compound & space group & case & method & remark & work function [eV] \\
\hline
BaPtZn & P-6m2 & (11-20) surface, 8.8 Å film & DFT-PBEsol & - & 2.91 \\
YWO₄ (010) & No. 15 & 16.4 Å thin film & DFT (LDA) & - & 3.77 \\
Ru₂PtAl₃ (010) & No. 65 & 12.6 Å thin film & optPBE-vdW & - & 4.93 \\
RhPd (112̄0) & No. 156 & 6.8 Å thin film & DFT-PBEsol & - & 4.78 \\
Y₆Ru₅Ag & - & (001)-cut slab, approximately 7 Å thick, {110} in cubic notation, with iron replacing the outermost ruthenium & DFT (LDA) & - & 3.06 \\
VWMoGe₆ (100) & No. 42 & 4.6 Å thin film & WC & - & 4.52 \\
Zr₃S₂Se₄ & - & antimony at the selenium position (site 1 of 2) in a sheet, 1 in every 12 substituted & DFT-r2SCAN & doubtful & 5.79 \\
ordered InSe₀.₅S₀.₅ (100) & No. 10 & 13.9 Å thin film & DFT-r2SCAN & - & 5.50 \\